Compound  Space group  Theory  Result
FrAuTl2  Cmcm  r2SCAN meta-GGA  mean Bader charge (Fr) 0.68 e; mean Bader charge (Au) -0.72 e; mean Bader charge (Tl) 0.02 e
Mn$_3$Ni$_3$As$_2$P  P$\bar{6}$2m, #189  r2SCAN meta-GGA  mean Bader charge (Mn) 0.91 e; mean Bader charge (Ni) -0.01 e; mean Bader charge (As) -0.93 e; mean Bader charge (P) -0.84 e
Nb3Ga2C  P4132  r2SCAN meta-GGA  mean Bader charge (Nb) 0.98 e; mean Bader charge (Ga) -0.55 e; mean Bader charge (C) -1.84 e
Fe$_3$InSn$_5$  P6/mmm, #191  r2SCAN meta-GGA  mean Bader charge (Fe) -0.02 e; mean Bader charge (In) 0.36 e; mean Bader charge (Sn) -0.06 e
LaScZn$_4$  P6/mmm, #191  r2SCAN meta-GGA  mean Bader charge (La) 1.48 e; mean Bader charge (Sc) 1.52 e; mean Bader charge (Zn) -0.75 e
La$_2$NpO$_6$  C2/m, #12  r²SCAN+U  mean Bader charge (La) 2.15 e; mean Bader charge (Np) 2.85 e; mean Bader charge (O) -1.19 e
Y$_2$NiAu$_3$Al$_4$  P$\bar{4}$m2, #115  r2SCAN meta-GGA  mean Bader charge (Y) 1.78 e; mean Bader charge (Ni) -1.26 e; mean Bader charge (Au) -2.94 e; mean Bader charge (Al) 1.63 e
La$_2$Ni$_4$PdSi$_3$  P$\bar{4}$m2, #115  r2SCAN meta-GGA  mean Bader charge (La) 1.55 e; mean Bader charge (Ni) -0.50 e; mean Bader charge (Pd) -0.58 e; mean Bader charge (Si) -0.18 e
CdHPO$_3$  R$\bar{3}$, #148  r2SCAN meta-GGA  mean Bader charge (Cd) 1.44 e; mean Bader charge (H) -0.59 e; mean Bader charge (P) 3.67 e; mean Bader charge (O) -1.50 e
C$_{16}$H$_{32}$N$_4$O$_8$S$_2$  P$\bar{1}$, #2  r²SCAN+rVV10  mean Bader charge (C) 0.05 e; mean Bader charge (H) 0.25 e; mean Bader charge (O) -1.38 e; mean Bader charge (N) -1.16 e; mean Bader charge (S) 3.40 e
Ba$_3$Zn  Pnma, #62  r2SCAN meta-GGA  mean Bader charge (Ba) 0.63 e; mean Bader charge (Zn) -1.73 e
Mg4B6O12S  I-43m  r2SCAN meta-GGA  mean Bader charge (Mg) 1.74 e; mean Bader charge (B) 2.45 e; mean Bader charge (O) -1.67 e; mean Bader charge (S) -1.65 e
ScCo$_2$RhB  P4/mmm, #123  r2SCAN meta-GGA  mean Bader charge (Sc) 1.63 e; mean Bader charge (Co) -0.20 e; mean Bader charge (Rh) -0.85 e; mean Bader charge (B) -0.38 e
Ba3Ga2Pb2  Immm  r2SCAN meta-GGA  mean Bader charge (Ba) 1.20 e; mean Bader charge (Ga) -0.54 e; mean Bader charge (Pb) -1.26 e
Rb$_6$MgBr$_8$  Fm$\bar{3}$m, #225  r²SCAN+rVV10  mean Bader charge (Rb) 0.84 e; mean Bader charge (Mg) 1.72 e; mean Bader charge (Br) -0.85 e
Na4SnS4  P-421c  r2SCAN meta-GGA  mean Bader charge (Na) 0.86 e; mean Bader charge (Sn) 1.58 e; mean Bader charge (S) -1.25 e
Ta$_4$Pd$_3$S$_{16}$  C2/m, #12  r²SCAN+rVV10  mean Bader charge (Pd) 0.48 e; mean Bader charge (Ta) 2.13 e; mean Bader charge (S) -0.62 e
Zr$_2$Sn$_3$  C2/m, #12  r2SCAN meta-GGA  mean Bader charge (Zr) 1.13 e; mean Bader charge (Sn) -0.75 e
Y$_6$CuAl$_2$  P4$_2$/mnm, #136  r2SCAN meta-GGA  mean Bader charge (Y) 1.10 e; mean Bader charge (Cu) -1.83 e; mean Bader charge (Al) -2.39 e
C$_{11}$H$_7$ClN$_4$O  P$\bar{1}$, #2  r²SCAN+rVV10  mean Bader charge (C) 0.53 e; mean Bader charge (H) 0.11 e; mean Bader charge (O) -1.22 e; mean Bader charge (N) -1.29 e; mean Bader charge (Cl) -0.24 e
Na$_2$ZrSiO$_5$  P2$_1$/c, #14  r2SCAN meta-GGA  mean Bader charge (Na) 0.89 e; mean Bader charge (Zr) 2.71 e; mean Bader charge (Si) 3.31 e; mean Bader charge (O) -1.56 e
Rb$_3$PuO$_4$  P2/c, #13  r²SCAN+U  mean Bader charge (Rb) 0.83 e; mean Bader charge (Pu) 2.51 e; mean Bader charge (O) -1.25 e
rocksalt ZrC  -  r2SCAN meta-GGA  mean Bader charge (Zr) 2.00 e; mean Bader charge (C) -2.00 e
MgTi$_2$O$_5$  P2$_1$, #4  r2SCAN meta-GGA  mean Bader charge (Mg) 1.77 e; mean Bader charge (Ti) 2.34 e; mean Bader charge (O) -1.29 e